amorphous In-Ga-O with In:Ga = 1:5, O atom (neighbours Ga at 1.86 Å (which has 4 O), Ga at 1.88 Å (5 O), Ga at 2.10 Å (5 O)), no defects, quench #2, broadening = 1 eV, energy calibrated to expt. ZnO peak / r2SCAN with half a core hole (remark: not checked against measurements; a learned potential made the glass) / absolute height of the 1st of 3 peaks in the oxygen K-edge absorption spectrum: 1.23 Mb / oxygen K-edge photoabsorption cross section at peak 2 of 3: 0.95 Mb / O K-edge NEXAFS cross section at the 3rd of 3 maxima: 0.58 Mb